DFT results

Ba₂ThO₄ (space group Pbam) by r2SCAN meta-GGA => theoretical density 7.01 g/cm3, E_hull (compound itself excluded from the hull) -20 meV atom⁻¹, energy of cohesion 6.45 eV per atom
LaMgZn2 (space group Fm-3m) by GGA-PBE => incompressibility 53 GPa